Calculated properties

* HfSSe (P3m1), freestanding sheet, number of layers: 1: GGA-PBE electron affinity 5.00 eV
* AgP₂BiSe₆ (R-3), freestanding sheet, thickness of 2 layers: LDA electron affinity 4.43 eV
* ordered InSe₀.₅S₀.₅ (R3m), freestanding sheet, thickness of 2 layers: rev-vdW-DF2 electron affinity 4.76 eV
* SnPtSe₄(110) surface (Imma), 8.2 Å slab: GGA-PBE electron affinity 5.13 eV
* scrutinyite (PbO₂), (100) facet, 7.6 Å slab: HSE electron affinity 7.35 eV
* In₃PAsSb(010) surface (Cm), 4.4 Å slab: HSE electron affinity 3.28 eV
* B₂NP(11-20) surface (R3m), 7.2 Å slab: GGA-PBE electron affinity 4.65 eV
* ordered MgS₀.₅Se₀.₅(11-20) surface (R-3m), 7.5 Å slab: HSE06@PBE electron affinity 3.29 eV